an adlayer of CO on Si-terminated IrSi(011) (axes b < a < c), 1.57 nm² cell / rev-vdW-DF2 (remark: the surface itself rearranges; at best metastable in rev-vdW-DF2; a forced packing, past saturation) / work function (15.3 per nm²) 5.26 eV / mean Bader charge per adsorbate (15.3 per nm²) -0.47 e
Si(100)-(2×1), with one OH and one H on each dimer, and every OH on the same side of the row, Sn atom (in C6H19N3Sn; bonded to 3 N, and to Si of the surface) of reacted Sn(NMe2)4 (split into C6H19N3Sn (with H from the slab, on Si) and C2H6N (on Si)), coverage 0.85 per nm² / r²SCAN ΔSCF on r²SCAN+rVV10 geometries (remark: its lab check passed, but had no case like this; its calibration, in a metal, may not carry over; other products may be lower) / core-level Sn 3d5/2 binding energy (from the vacuum level of the adsorbate-free surface, calibrated to one measured line) 491.10 eV
clean surface of InGaZnO₄ in the amorphous phase, O atom (bonded to H and C, and to Zn of the surface; donating an H bond to O) of intact adsorbed MeOH, coverage 0.86 × 10¹⁴ cm⁻² / r²SCAN ΔSCF on r²SCAN+rVV10 geometries (remark: not checked against measurements; one small patch, and a learned potential made the glass) / core-level O 1s binding-energy shift (relative to O bonded to H and C in gaseous MeOH) -0.02 eV / initial-state part of the O 1s shift (relative to O bonded to H and C in gaseous MeOH) 2.15 eV / final-state (screening) part of the O 1s shift (relative to O bonded to H and C in gaseous MeOH) -2.17 eV
gaseous ZrCl4(CO), name: carbonyltetrachlorozirconium / ωB97M-V without VV10//ωB97X-D3(BJ) (remark: not checked against measurements) / mean static electronic polarizability 16.4 Å³
bare CoSi2(111), ending in a Si-Co-Si trilayer, surface Si atom (bonded to 3 Co and Si, and to Co of the adsorbate; 0.1 Å above the adsorbate-free surface's top heavy atom) beside reacted Co(CO)3(NO) (split into C2CoNO3 (on Co and Si) and CO (on Co)), coverage 0.91 per nm² / r²SCAN ΔSCF on r²SCAN+rVV10 geometries (remark: its lab check passed, but had no case like this; other products may be lower) / core-level Si 2p3/2 binding energy (from the Fermi level, calibrated to one measured line) 99.08 eV / core-level Si 2p3/2 binding-energy shift (relative to the substrate's own line) -0.31 eV / initial-state part of the Si 2p3/2 shift (relative to the substrate's own line) -0.10 eV / final-state (screening) part of the Si 2p3/2 shift (relative to the substrate's own line) -0.21 eV
amorphous-phase MgSiO₃, reaction Mg-O + HF → Mg-F + H-O of one molecule with one Mg-O bond, at one 2.02 Å bond picked for a low product, with the attacked Mg bonded to 5 O, and the leaving O to 1 Si and 2 Mg at angles of 91° and 137° to the bond / r²SCAN+rVV10 (remark: a learned potential made the glass; other bonds change too; counted from a lower form of the glass) / zero-point correction to the energy of the molecule beside the bond before it reacts (relative to the free gas and the empty glass) 0.05 eV / zero-point correction to the reaction energy (from the free gas and the empty glass) 0.10 eV
the gas-phase dissociative ionization e⁻ + C2HCl3 → CCl2CH + Cl⁺ + 2 e⁻, parent molecule: trichloroethylene / r²SCAN-D4//ωB97X-D3(BJ) / thermochemical threshold energy at 0 K 16.93 eV
gaseous PO2, name: phosphorus dioxide / CCSD(T)//ωB97X-D3(BJ) (remark: not checked against measurements) / vertical ionization energy 11.42 eV / adiabatic ionization energy 10.69 eV / vertical electron affinity 3.05 eV / adiabatic electron affinity 3.40 eV / anion vertical detachment energy 3.65 eV